First-principles data

PBEsol gives Cu1 Lu1 S2 (space group P3m1) a formation energy of -1.39 eV/atom.
r2SCAN predicts that Li2 N2 Ti1 (space group P3̄m1) has a formation energy of -1.23 eV/atom.
a learned potential, on slabs that it relaxed and DFT didn't predicts that Ba1 Pd5 Si1 (space group P4/mmm) has an average surface energy of the equilibrium crystal shape from slabs relaxed with a machine-learned potential rather than DFT of 1.00 J/m², a relative area of the predominant {hkl} family on the equilibrium crystal shape (ECS), from MLIP-optimized slabs without DFT reoptimization of 45 %, a flatness of the equilibrium crystal shape from slabs relaxed with a machine-learning potential rather than DFT of 1, an elongation of the Wulff polyhedron based on surface slabs relaxed by a machine-learned force field instead of DFT of 1.24 and a Wulff shape sphericity (MLIP-relaxed slabs, no DFT relaxation) of 0.92.
r2SCAN gives N2 W1 Y2 (space group P4/nmm) a net magnetic moment μ of 0.00 μ_B/atom.
r2SCAN predicts that Ce5Si4 (space group P6/mmm) (remark: the magnetic order is undecided) has a net magnetic moment μ of 0.57 μ_B/atom.
HSE06 gives Co2SnGe (space group P21/c) a calculated E_g of 0.29 eV.
HSE06 predicts that Na2TeO2F4 (space group P42/mnm) has a calculated E_g of 4.70 eV.
the RPA on formation and cohesion (on r²SCAN's orbitals) gives Al4 As2 Cs1 Rh6 (space group P4/mmm) (remark: from grey As) a formation energy in the random phase approximation of -0.84 eV/atom.